{"formula": "α-Al2O3", "sg": "R-3c", "case": "interstitial Ru, charge +2, atom: Al with 6 O at 1.81 to 2.07 Å and 1 Ru at 2.27 Å, 2.3 Å from the defect", "xc": "HSE06 ΔSCF on r2SCAN geometries", "remark": "such values missed their lab check, which had only other elements", "Al 2p XPS chemical shift relative to the defect-free host [eV]": 0.91}
{"formula": "a-Al2O3-coated a-InGa3Zn2O8", "case": "Al atom (bonded to 4 O at 1.74 to 1.81 Å; 1.4 Å into the amorphous Al2O3 from the interface) in a stack", "xc": "PBEsol ΔSCF on HSE06 geometries", "remark": "atoms' shifts narrowly missed their lab check; one small model of the interface; the frozen core made Al's shifts 12% off in test molecules", "Al 2p binding energy shift relative to the average inside the amorphous Al2O3 [eV]": -0.13, "initial-state Al 2p core-level shift with respect to the average line position inside the a-Al2O3 [eV]": -0.09, "screening contribution to the Al 2p binding energy shift relative to the average in the amorphous Al2O3 interior [eV]": -0.04}
{"formula": "Al2O3 on GaAs(001) with As termination", "case": "Al atom (bonded to 4 O at 1.75 to 1.80 Å; 2.3 Å into the amorphous Al2O3 from the interface) in a stack", "xc": "r2SCAN ΔSCF on HSE06 geometries", "remark": "atoms' shifts narrowly missed their lab check; one small model of the interface; the frozen core made Al's shifts 12% off in test molecules", "Al 2p binding energy shift relative to the average inside the amorphous Al2O3 [eV]": 0.10}
{"formula": "InGaZnO4", "sg": "P2/m", "case": "substitutional Al on the Zn site (AlZn), Ga and Zn ordered in rows, charge +1, atom: Al with 5 O at 1.79 to 2.24 Å, part of the defect", "xc": "r2SCAN ΔSCF", "remark": "such values missed their lab check, which had only other elements", "Al 2p XPS chemical shift vs. Al on the Ga site (q = 0) [eV]": 0.59, "initial-state contribution to the Al 2p core-level shift relative to substitutional Al on the Ga site in charge state 0 [eV]": 0.56, "final-state component of the Al 2p CLS (vs. Al_Ga with q = 0) [eV]": 0.03}
{"formula": "amorphous Al2O3 on amorphous InGaZn4O7", "case": "Al atom (bonded to 4 O at 1.71 to 1.83 Å; 2.0 Å into the amorphous Al2O3 from the interface) in a stack", "xc": "r2SCAN ΔSCF on HSE06 geometries", "remark": "atoms' shifts narrowly missed their lab check; one small model of the interface; the frozen core made Al's shifts 12% off in test molecules", "Al 2p binding energy shift relative to the average inside the amorphous Al2O3 [eV]": -0.33}
{"formula": "α-quartz SiO2", "sg": "P3221", "case": "Al on Si's site next to interstitial H, charge 0, atom: Al with 4 O at 1.69 to 1.89 Å, part of the defect", "xc": "PBEsol ΔSCF on r2SCAN geometries", "remark": "such values missed their lab check, which had only other elements", "Al 2p XPS chemical shift vs. Al on the Si site (q = -1) [eV]": 1.70}
{"formula": "wurtzite AlN", "sg": "P63mc", "case": "C on N's site next to a vacancy of N, charge +2, atom: Al with 2 N at 1.83 Å and 1 C at 1.85 Å, 1.8 Å from the defect", "xc": "PBEsol ΔSCF on r2SCAN geometries", "remark": "such values missed their lab check, which had only other elements", "Al 2p XPS chemical shift relative to the defect-free host [eV]": 0.71}
{"formula": "zinc-blende AlAs", "sg": "F-43m", "case": "interstitial H, charge -1, atom: Al with 1 H at 1.86 Å and 4 As at 2.44 to 2.70 Å, 1.9 Å from the defect", "xc": "HSE06 ΔSCF on r2SCAN geometries", "remark": "such values missed their lab check, which had only other elements", "Al 2p XPS chemical shift relative to the defect-free host [eV]": -0.43}
{"formula": "Al2O3 on Al0.25Ga0.75N(0001)", "case": "Al atom (bonded to 3 O at 1.75 to 1.85 Å and 1 Al at 2.66 Å; 1.7 Å from the defect's centre; 4.6 Å into the amorphous Al2O3 from the interface at the Ga face (0001) of Al0.25Ga0.75N) at an O vacancy (charge 0; 4.8 Å into the amorphous Al2O3 from the interface at the Ga face (0001) of Al0.25Ga0.75N) in a stack", "xc": "HSE06 ΔSCF", "remark": "atoms' shifts narrowly missed their lab check; one small model of the interface; the glass has partly ordered; atoms move off their sites; the frozen core made Al's shifts 12% off in test molecules; includes this model's interface dipole", "Al 2p core-level shift (CLS) from the mean binding energy inside the Al0.25Ga0.75N in the absence of the defect [eV]": 0.23}
{"formula": "a-Al2O3-coated a-SiO2", "case": "Al atom (bonded to 1 H at 1.62 Å, 3 O at 1.77 to 2.10 Å and 1 Si at 2.43 Å; bonded to the added H; 2.1 Å into the amorphous Al2O3 from the interface) at an O vacancy with added H (charge -1; 1.2 Å into the amorphous Al2O3 from the interface) in a stack", "xc": "PBEsol ΔSCF on HSE06 geometries", "remark": "atoms' shifts narrowly missed their lab check; one small model of the interface; atoms move off their sites; the frozen core made Al's shifts 12% off in test molecules", "core-level shift (CLS) of Al 2p from its mean binding energy inside the pristine (defect-free) amorphous Al2O3 [eV]": -1.65, "ΔE_init(Al 2p) relative to the mean binding energy inside defect-free a-Al2O3 [eV]": -1.27, "final-state contribution to the Al 2p core-level shift relative to the mean line inside defect-free amorphous Al2O3 [eV]": -0.38}
{"formula": "a-Al2O3-coated a-In3GaZn2O8", "case": "Al atom (bonded to 5 O at 1.81 to 1.99 Å; 4.9 Å into the amorphous Al2O3 from the interface) in a stack", "xc": "PBEsol ΔSCF on HSE06 geometries", "remark": "atoms' shifts narrowly missed their lab check; one small model of the interface; the frozen core made Al's shifts 12% off in test molecules", "Al 2p binding energy shift relative to the average inside the amorphous Al2O3 [eV]": 0.34, "initial-state Al 2p core-level shift with respect to the average line position inside the a-Al2O3 [eV]": 0.30, "screening contribution to the Al 2p binding energy shift relative to the average in the amorphous Al2O3 interior [eV]": 0.04}
{"formula": "TiN(001)/a-Al2O3/TiN(001) stack with 5.2 extra O atoms per nm²", "case": "Al atom (bonded to 4 O at 1.76 to 1.87 Å; bonded to the added O; 3.2 Å into the amorphous Al2O3 from the electrode's outer plane) at interstitial O (2.1 Å into the amorphous Al2O3 from the electrode's outer plane) in a stack", "xc": "r2SCAN ΔSCF", "remark": "atoms' shifts narrowly missed their lab check; one small model of the interface; the stack has a lower, rebuilt form; includes a wider rearrangement of the stack; atoms move off their sites; the shift's zero is unsure by a few tenths of an eV; the frozen core made Al's shifts 12% off in test molecules", "Al 2p core-level shift relative to the mean binding energy 3 to 5.5 Å from the metal in defect-free amorphous Al2O3 [eV]": 0.24}
{"formula": "a-Al2O3/bixbyite In2O3(001)", "case": "Al atom (bonded to 6 O at 1.83 to 2.16 Å; 4.4 Å into the amorphous Al2O3 from the interface) in a stack", "xc": "r2SCAN ΔSCF on HSE06 geometries", "remark": "atoms' shifts narrowly missed their lab check; one small model of the interface; the frozen core made Al's shifts 12% off in test molecules", "Al 2p binding energy shift relative to the average inside the amorphous Al2O3 [eV]": 0.36}
{"formula": "Al2O3/4H-SiC(0001)", "case": "Al atom (bonded to 5 O at 1.75 to 1.94 Å; 1.6 Å into the amorphous Al2O3 from the interface at the C face (000-1) of 4H-SiC) in a stack", "xc": "HSE06 ΔSCF", "remark": "atoms' shifts narrowly missed their lab check; one small model of the interface; the frozen core made Al's shifts 12% off in test molecules", "Al 2p binding energy shift relative to the average inside the amorphous Al2O3 [eV]": -0.38}
{"formula": "rhombohedral LaAlO3", "case": "H-vacancy pair (H_i–Va_La), charge -2, atom: Al with 6 O at 1.87 to 1.94 Å, 3.2 Å from the defect", "xc": "HSE06 ΔSCF on r2SCAN geometries", "remark": "such values missed their lab check, which had only other elements", "Al 2p XPS chemical shift relative to the defect-free host [eV]": -0.24}
{"formula": "Al2O3 on (0001) GaN", "case": "Al atom (bonded to 4 O at 1.74 to 1.85 Å; 2.1 Å from the defect's centre; 4.1 Å into the amorphous Al2O3 from the interface at the Ga face (0001) of GaN) at an O vacancy (charge +2; 3.6 Å into the amorphous Al2O3 from the interface at the Ga face (0001) of GaN) in a stack", "xc": "r2SCAN ΔSCF on HSE06 geometries", "remark": "atoms' shifts narrowly missed their lab check; one small model of the interface; the glass has partly ordered; includes a wider rearrangement of the stack; the frozen core made Al's shifts 12% off in test molecules", "Al 2p binding energy shift with respect to the same atom without the defect [eV]": 1.24}